Computed values

Compound; Space group; System; Theory; Work function [eV]
TiCu; -; (100) surface slab, about 8 Å thick, with Al for the outermost Cu; DFT (PBE); 3.84
Re2C; P63/mmc; (10-10) surface, 5.0 Å film; DFT (PBE); 4.74